Simulation summary

compound & case & theory & remark & shortest bond from adsorbate Zr to surface O [Å] & shortest bond from adsorbate N to surface Hf [Å] & shortest hydrogen bond (O-H···N, from the surface's H to the acceptor) [Å] & largest change in Zr-N bond length on adsorption [Å] & largest change in C-N bond length on adsorption [Å] & largest change in C-H bond length on adsorption [Å] \\
\hline
Zr(NMe2)4 adsorbed on hydroxylated monoclinic HfO2(-111), with 2.3 terminal OH, 2.3 bridging OH and 2.3 H2O per nm² & coverage 0.76 per nm², intact & r2SCAN+rVV10 & at best metastable, as a reacted form is lower in r2SCAN+rVV10 & 2.22 & 2.35 & 1.61 & 0.279 & 0.037 & -0.017 \\